Calculated properties

r2SCAN run on Co₂Ni₃Al₂ (C2/m), (100) surface, 11.2 Å film finished: net spin moment = 0.63 Bohr magnetons per atom